First-principles data

- O12 Ru3 Sr4 Zr1 (P21/c): r2SCAN lowest E_f (antisite pair) 0.02 eV